SiO2(101) (α-cristobalite, single SiOH: 4.9 nm⁻²), O atom (in C3H9O4Si; bonded to O and Si; accepting an H bond from O) of the adsorbed product of the step O-SiHMe(OEt)* + O3 → O-SiMe(OEt)(OOOH)* (earlier: SiHMe(OEt)2 binds at O-H and loses OEt as EtOH), coverage = 0.61/nm2 / r2SCAN ΔSCF on r2SCAN+rVV10 geometries (remark: not checked against measurements; the product may have lower forms) / initial-state contribution to the O 1s core-level shift relative to O bonded to O in gas-phase O3 -1.18 eV
hydroxylated (0001) surface of hexagonal La2O3 with 10.0 OH groups per nm², surface O atom (bonded to 2 H and La; donating an H bond to O; 0.1 Å above the adsorbate-free surface's top heavy atom) beside intact adsorbed acetylacetone (enol), coverage = 0.83/nm2 / r2SCAN ΔSCF on r2SCAN+rVV10 geometries (remark: its lab check passed, but had no case like this; one of several forms of this termination; the surface is metastable, as it has a lower form; the substrate's O line converged slowly; at best metastable, as a reacted form is lower; a bond of the surface opens) / ΔBE_initial(O 1s) vs. substrate peak 2.69 eV